| compound | symmetry | functional | remark | energy relative to the composition-weighted average of CuGaO2 and CuInO2 in their R-3m forms [meV per atom] |
|---|---|---|---|---|
| Cu3InGa2O6 | No. 12 | DFT (LDA) | doubtful: it includes the strain energy of another functional's geometry | 15.07 |